Simulation summary

Ca$_{2}$YLuCo$_{4}$Ge$_{4}$ (space group C2/m, #12) | N12 (remark: doubtful: the cell and its end members may not have kept one structure) | E$_{mix}$ (ref. CaYCo$_{2}$Ge$_{2}$ and CaLuCo$_{2}$Ge$_{2}$, both P$\bar{3}$m1): 2.199 meV/atom